Calculations on a C atom (in C2H5OZn; bonded to 2 H, O and C) of the adsorbed product of the step O-ZnEt* + H2O2 → O-Zn(OEt)* + H2O (earlier: ZnEt2 binds at O-H and loses Et as C2H6) on hydroxylated wurtzite ZnO(0001), with 5.6 bridging OH per nm² (coverage 0.92 per nm²) with r²SCAN+rVV10 (remark: the slab has an unscreened polarization field; the product may have lower forms) yield a bonded C–H distance of 1.10 Å, a bonded C–O distance of 1.41 Å, a d_C-C of 1.51 Å and a vertical offset Δz from the highest non-H atom of the pre-adsorption surface of 1.4 Å.
With harmonic transition-state theory on r²SCAN+rVV10//rev-vdW-DF2, we obtain for *HCOOH → *HCOO + *H on C2H5*-precovered Ru(10-15), 5.9 C2H5* nm⁻² (slab cell with a surface area of 1.35 nm²) (remark: the same calculation in rev-vdW-DF2 missed its lab check on clean surfaces' barriers; the layer rearranges into a lower form than its reference; the layer rearranges into a higher form than its reference, and a lower one may exist; the layer has a lower arrangement that the search missed; the search may have missed a lower arrangement of the layer) a base-10 logarithm of the per-site reverse rate constant in s⁻¹ at 300 °C and unit coverages of 0.1.
Calculations on a free-standing Hf0.5Zr0.5O2 slab (parent phase: tetragonal P42/nmc, orientation: (101), cation layers: 6) (indexing cell 3.6 × 3.6 × 5.2 Å, Hf–Zr alternating-plane order, bare faces, 2 Nd-for-Hf and 1 O vacancy per 45 Å² cell, dopants in the surface cation layer) with one-shot HSE06 on r²SCAN+rVV10 orbitals and geometries (remark: not checked against measurements; the doped film is only metastable) yield a neodymium dissolution energy (hexagonal Nd2O3 in, monoclinic HfO2 out) of -1.155 eV per Nd.
Calculations on interstitial O near the interface of amorphous HfO2 on amorphous In2O3 (3.0 Å into the amorphous HfO2 from interface 2, bonded to 3 Hf + 1 O at charge 0, bonded to 3 Hf at charge -2) with HSE (remark: one site in one model; one charge is only metastable; this method missed its lab check) yield a (0/-1) charge transition level above the VBM of amorphous In2O3 of 2.21 eV, a thermodynamic transition level (0/-1), energy below the conduction band minimum of amorphous In2O3 of -0.17 eV, a (0/-1) charge transition level above the VBM of amorphous HfO2 of 2.23 eV and a thermodynamic transition level (0/-1), energy below the conduction band minimum of amorphous HfO2 of 3.33 eV.